DFT results

A Ga atom (bonded to 4 O; 3.71 Å from the defect) at an O vacancy holding one H (charge +1; as H on metal; the missing O was bonded to 1 Ga and 2 Zn; nearest metals Ga at 1.7 Å, Zn at 1.8 Å, Zn at 2.4 Å, Zn at 3.3 Å and Zn at 3.4 Å) in InGaZnO4 in a low-density amorphous state at 5.53 g/cm³ was studied in HSE06 on r2SCAN geometries (remark: such values missed their lab check; a learned potential made the glass), where its quadrupole coupling C_Q of ⁷¹Ga equals 25.6 MHz.